{"compound": "Ta2CaO6", "space_group": "P-31m", "method": "r2SCAN+rVV10", "density [g/cm³]": 7.01, "energy above competing phases [meV/atom]": 56, "cohesive energy [eV/atom]": 7.28}
{"compound": "ZnNi4Sc(100) surface", "space_group": "F-43m", "system": "NM calculation", "method": "RPBE", "surface energy [J/m2]": 1.7}
{"compound": "Al5Co6Fe", "space_group": "Cmmm", "method": "r²SCAN", "root-mean-square Fermi velocity [10⁵ m/s]": 4.21, "plasma frequency along a [eV]": 4.31, "plasma frequency along b [eV]": 4.01, "plasma frequency along c [eV]": 1.57}
{"compound": "Cd2Ag4Sm(110) surface", "space_group": "I4/mmm", "method": "RPA, on RPBE's structures", "adsorption energy of CO in the RPA [eV]": -0.57}
{"compound": "ScNb3P6O24", "space_group": "R3", "system": "face: (1 0 4)", "method": "a learned potential, on slabs that it relaxed and DFT didn't", "mean surface energy of the equilibrium shape, from slabs that a learned potential relaxed and DFT didn't [J/m²]": 1.13, "share of the equilibrium shape on its main form of face, from slabs that a learned potential relaxed and DFT didn't [%]": 52, "flatness of the equilibrium shape, from slabs that a learned potential relaxed and DFT didn't": 1.567, "elongation of the equilibrium shape, from slabs that a learned potential relaxed and DFT didn't": 1, "sphericity of the equilibrium shape, from slabs that a learned potential relaxed and DFT didn't": 0.88, "share of the equilibrium shape on {104}, from slabs that a learned potential relaxed and DFT didn't [%]": 0.00}
{"compound": "In7AuTe4Se16", "space_group": "I-4", "method": "r2SCAN+rVV10", "formation energy [eV/atom]": -0.4}
{"compound": "K2Cu3Ge5O14", "space_group": "P-1", "method": "r2SCAN+U", "formation energy [eV/atom]": -1.7}
{"compound": "Th3Ge2(111) surface", "space_group": "P4/mbm", "method": "r²SCAN", "work function [eV]": 3.5}
{"compound": "InCd6Ba2", "space_group": "P-3m1", "method": "r2SCAN+rVV10", "density [g/cm³]": 7.11, "energy above competing phases [meV/atom]": 32, "cohesive energy [eV/atom]": 2.00, "states at Fermi level [per eV per atom]": 0.48}
{"compound": "Zn12Ge5O24C(010) surface", "space_group": "P1", "method": "r²SCAN", "surface energy [J/m2]": 1.0}
{"compound": "TiDySbO6", "space_group": "P312", "method": "r²SCAN", "remark": "4f moments left out", "net magnetic moment [μB/atom]": 0.0}
{"compound": "NbSbO4", "space_group": "P-1", "method": "r²SCAN", "calculated band gap [eV]": 2.7, "lab value": "NbSbO4 (Pna21): band gap 3.12 eV (powder)"}
{"compound": "Ag2MgSnS4", "space_group": "I-4", "method": "r2SCAN+rVV10", "formation energy [eV/atom]": -0.7}
{"compound": "ZrSc4N5(31-2) surface", "space_group": "C2/m", "method": "r²SCAN", "work function [eV]": 2.4}
{"compound": "WNb2", "space_group": "Fmmm", "system": "NM calculation", "method": "r²SCAN", "volume [Å³/atom]": 17}
{"compound": "ZrPbTl2Se4", "space_group": "C2/c", "method": "r²SCAN", "density [g/cm³]": 7.38, "energy above competing phases [meV/atom]": -9, "cohesive energy [eV/atom]": 3.83}